Crystal & Space group & System & Method & Remark & Result & experiment \\
\hline
HgZnCrO$_{4}$ (mercury zinc chromium oxide) & P4$_{3}$22 & - & r²SCAN & - & largest local magnetic moment (spin contribution) 2.200 μ_B & - \\
Co-Ni-Cu compound Co$_{2}$Ni$_{3}$Cu$_{2}$ & R3m & -1% biaxial strain in the (0001) plane & MACE-MPA-0 (machine-learned potential) & - & ΔE vs. the undeformed cell 2.982 meV/atom; average in-plane stress (tensile positive) -4.384 GPa & - \\
Mn3S4 & Fd-3m & - & PBE & - & a 9.973 angstrom; ρ$_{calc}$ 3.925 g/cm³; average nearest-neighbor distance ⟨d$_{NN}$⟩ 2.337 angstrom; minimum first-shell coordination distance d$_{min}$ of S 2.307 angstrom; distance from S to its farthest first-shell neighbor 2.411 angstrom & - \\
Co4HfZrSi4 & C2/m & +1% biaxial strain in the (010) plane & r²SCAN & - & distance from Zr to its farthest first-shell neighbor 3.075 angstrom; out-of-plane strain ε$_{⊥}$ for the (010) orientation -0.738 % & - \\
Ba5Fe2V3O14 & P-3m1 & - & r²SCAN & - & magnetic moment 0.38 Bohr magnetons per atom & - \\
LuGaO$_{3}$ (lutetium gallium oxide) & P6$_{3}$/mmc & +1.5% shear strain between [0001] and [11-20] & PBEsol & - & calculated VBM–CBM gap 2.09 eV & - \\
wurtzite GaAs & - & - & GFN1-xTB (tight binding) & - & bulk modulus B$_{0}$ 54 GPa & GaAs (F-43m): bulk modulus 74.8 GPa (single crystal, 300 K, from single-crystal elastic constants) \\
W$_{2}$MoReS$_{8}$ (tungsten molybdenum rhenium sulfide) & P-6m2 & +3% shear strain between [1-100] and [0001] & r²SCAN & - & magnetic moment 0.07 Bohr magnetons per atom & - \\
Ti$_{3}$ZrNb$_{2}$N$_{6}$ (titanium zirconium niobium nitride) & P3m1 & at 8 GPa & r²SCAN & - & ΔV/V$_{0}$ -2.541 % & - \\
Li3SrGaTe4 & P-43m & - & GW (G₀W₀@PBE) & - & calculated VBM–CBM gap 1.83 eV & - \\
Ba$_{3}$O$_{2}$Se & P-3m1 & - & PBEsol & - & lowest zone-center optical phonon frequency (negative if imaginary) 41.99 1/cm & - \\
Ba$_{2}$BiNbO$_{6}$ (barium bismuth niobium oxide) & Pmm2 & - & rVV10 & without LO-TO splitting & highest optical phonon frequency at Γ 728 1/cm & - \\